DFT results

DFT (PBEsol) gives AgScGeS$_4$ in I$\bar{4}$, No. 82 a volume per atom of 24.1 Å^3/atom.

DFT (r2SCAN) gives TaRu$_3$ in P6$_3$/mmc, No. 194 a volume per atom of 14.5 Å^3/atom.

hybrid DFT (HSE06) gives RhSn$_2$ in Fm$\bar{3}$m, No. 225 (+2% biaxial strain parallel to (001), zero out-of-plane strain) a lowest optical phonon frequency at Γ (imaginary shown as negative) of 126.8 1/cm.

hybrid DFT (HSE06) predicts that VWSe$_2$Te$_2$ in P3m1, No. 156 (in the unit cell of TaWSe$_2$Te$_2$) has a density of states within about 0.2 eV of the Fermi energy of 0.102 states/eV per atom, a degree of spin polarisation around E$_F$ of 37.91 % and a maximum spin magnetic moment on a single atom of 1.363 μB.

DFT (r2SCAN) predicts that SrRhGa in P4/nmm (+0.75% biaxial strain in the (001) plane) has a lowest optical phonon frequency at Γ (imaginary shown as negative) of 92.98 1/cm.

DFT (r2SCAN) gives KInGe2O6 in C2/c a volume per atom of 13.4 Å^3/atom.

DFT (PBEsol) gives TiRhNi2 in I4/mmm (on the lattice of TiRhCu2) a magnetic moment per atom of 0.23 Bohr magnetons per atom.

PET-OMAD-S (machine-learned potential) gives In$_5$AlN$_5$As in P3m1, No. 156 an elastic stiffness c44 of 17.52 GPa, a Poisson's ratio from the Hill-averaged bulk and shear moduli of 0.388, a Vickers hardness (empirical model) of 4.139 GPa, a polycrystalline longitudinal elastic wave velocity v$_l$ of 4.853 km/s, a transverse wave speed c$_T$ in a polycrystalline solid of 2.076 km/s and a Debye temperature derived from elastic moduli of 275.9 K.

r2SCAN+D3(BJ) predicts that Zr$_4$P$_2$Se$_3$S in Pm, No. 6 (-0.75% [100] uniaxial strain) (remark: without LO-TO splitting) has a maximum zone-center phonon frequency (no LO-TO splitting) of 384 1/cm.

DFT (PBEsol) gives cubic antiperovskite Sr3GeO in Pm-3m a maximum zone-centre vibrational frequency of the computational cell of 356.1 1/cm.

DFT (PBEsol) predicts that Ca$_3$SnSe$_4$ in P4/mmm, No. 123 (biaxial ε$_∥$ = -1.6%, (001) plane) (remark: doubtful: the gap is so narrow that the bands may be crossed or inverted) has a calculated bandgap energy of 0.14 eV.

DFT (r2SCAN) predicts that Sc3IrIn2Al3 in P-62m has a volume per atom of 19.5 Å^3/atom.

DFT (PBEsol) gives KBaBi in F$\bar{4}$3m, No. 216 a Poisson's ratio from the Hill-averaged bulk and shear moduli of 0.296, a polycrystalline longitudinal elastic wave velocity v$_l$ of 2.606 km/s, a transverse wave speed c$_T$ in a polycrystalline solid of 1.403 km/s and a Debye temperature derived from elastic moduli of 129.2 K.

DFT (r2SCAN) predicts that spinel MgV$_2$O$_4$ in Fd$\bar{3}$m, No. 227 (biaxial ε$_∥$ = +1%, (001) plane) (remark: not the ground state) has a magnetic moment per atom of 0.57 Bohr magnetons per atom.

DFT (r2SCAN) gives W$_3$Te$_4$ in P6$_3$/m, No. 176 a density of 10.29 g/cm3, an average nearest-neighbor distance of 2.736 angstrom, a lattice parameter a of 10.59 angstrom, a length of lattice vector c of 3.531 angstrom and a mean distance d$_{avg}$ of the 8 nearest atoms from the W site of 2.815 angstrom.

DFT (r2SCAN) predicts that HgBiOSe in C2, No. 5 (in the unit cell of HgBiOS) has an average nearest-neighbor distance of 2.386 angstrom and an average distance from the Se site to its first coordination shell of 2.502 angstrom.